DFT results

With PBEsol, we obtain for Fe2BiSbO8 (Immm) (+2.4% uniaxial strain along [100]) (remark: without LO-TO splitting) a top zone-centre optical mode of 684 cm⁻¹.